First-principles data

With LAK, we obtain for Fe3Se4 (triiron tetraselenide) (No. 12) (-2% axial strain in the [100] direction) a DOS near E_F (about ±0.2 eV) of 0.448 states/eV per atom, a spin polarization near the Fermi level of -10.85 % and a highest spin magnetic moment among all atomic sites of 2.246 μB. When unstrained Fe3Se4 (monoclinic, pseudo NiAs type, C2/m) is measured, the ordered moment is 2.89 μB (powder, for Fe, 4.2 K, Fe(1) site, 2(c), neutron diffraction). Calculations on Pd2Co3Ni2 (No. 160) (ε_biax = -3% in the (11-20) plane) with EAM (force field) yield a strain energy of 19.63 meV atom⁻¹ and an average in-plane stress (σ_xx + σ_yy)/2 (tensile > 0) of -8.556 GPa. Calculations on FeIr2Zn (No. 166) (parallel spin alignment) with PBEsol yield a magnetic moment per atom of 0.7 Bohr magnetons per atom. With HSE06+BSE, we obtain for Cs4BiPO5 (No. 8) a binding energy E_b of the lowest-energy direct exciton of 0.800 eV, a lowest optically allowed excitonic transition energy of 1.901 eV and an energy at which optical absorption first reaches 10 per micrometre of 1.793 eV. With r2SCAN+rVV10, we obtain for YRu2GeP (I4mm) a DOS near E_F (about ±0.2 eV) of 0.328 states/eV per atom. Calculations on Ti7Ni (I4/mmm) with r2SCAN yield a volume per atom of 16 Å³/atom. With BEEF-vdW, we obtain for an ultrathin sheet of TaMoS2Se2 (uniaxially strained by +1% along a shortest lattice vector) (remark: doubtful) an electron work function of 6.1 eV. With HSE06, we obtain for Ca2VCrF10 (No. 2) (at 6 GPa) a highest spin magnetic moment among all atomic sites of 2.857 μB.